DFT results

O4 Sc1 Ta1 in Pnc2 by EV93 => hole mass (harmonic mean over directions) 2.706 m_e
BaPdTe in F-43m by r²SCAN => hole mass (harmonic mean over directions) 0.259 m_e
Ag3 C6 Co1 P6 in P-31m by DFT-LDA (remark: doubtful: it relaxed to a cell whose proportions differ from the given one's by over 8%) => hole mass (harmonic mean over directions) 1.611 m_e, elastic constant C11 -22.61 GPa, elastic constant C12 64.66 GPa, elastic constant C13 25.44 GPa, elastic constant C33 60.72 GPa
K4 Rb4 S1 Se3 in Pm by r²SCAN+D3(BJ)-ATM => hole mass (harmonic mean over directions) 1.635 m_e, energy of mixing from RbKS and RbKSe in the Pnma structure 1.841 meV/atom
K1 S3 Tl1 in Cmc2₁ by GGA-PBEsol (remark: doubtful) => hole mass (harmonic mean over directions) 0.946 m_e
Bi1 O5 P1 in C2/c by BLYP => hole mass (harmonic mean over directions) 2.320 m_e
Hf2SnSSe5 in P3m1 by rVV10 => hole mass (harmonic mean over directions) 0.292 m_e, shear modulus (Hill average) 20.46 GPa, Young's modulus (Hill average) 51.44 GPa, elastic constant C11 110.5 GPa, elastic constant C12 25.71 GPa
La1 O8 Si2 Ta1 in I-4 by r²SCAN => hole mass (harmonic mean over directions) 1.210 m_e
Al2 As1 Ga2 P1 Sb2 in C2 by HSE => hole mass (harmonic mean over directions) 0.264 m_e, energy of mixing from Ga2Al2PAs3 and Ga2Al2PSb3 in the Fmm2 structure 6.399 meV/atom
Al1 Na1 P2 S5 Se1 in P1 by r²SCAN+D3(BJ)-ATM (remark: doubtful) => hole mass (harmonic mean over directions) 1.423 m_e
Cd2 Hf1 O4 in C2/m by EV93 => hole mass (harmonic mean over directions) 1.602 m_e
Be1 P4 Si1 Sn1 Zn1 in I-4 by PBEsol+D3(BJ) => hole mass (harmonic mean over directions) 0.238 m_e
Ge1 Mg2 Pb1 Sb4 in I-4 by r²SCAN => hole mass (harmonic mean over directions) 0.115 m_e
LiCdPTe4 in I-4 by GGA-PBEsol => hole mass (harmonic mean over directions) 0.486 m_e, shear modulus (Hill average) 5.92 GPa, Young's modulus (Hill average) 15.93 GPa, elastic constant C11 27.39 GPa, elastic constant C12 10.23 GPa
LiNbO3-type MgTiO₃ in R3c by r²SCAN => hole mass (harmonic mean over directions) 1.927 m_e
Sr4OSe3 in R-3m by GGA-PBEsol => hole mass (harmonic mean over directions) 0.457 m_e, shear modulus (Hill average) 24.56 GPa, Young's modulus (Hill average) 63.55 GPa, elastic constant C11 73.88 GPa, elastic constant C12 44.93 GPa